Calculated properties

## WMoS2Se2, sheet, +1.6% uniaxial strain along a shortest lattice vector
hybrid DFT (HSE06) results
electron affinity: 4.0 eV